Computed values

MgCdSn2O6 (R3, no. 146) by revPBE => calculated band gap 1.70 eV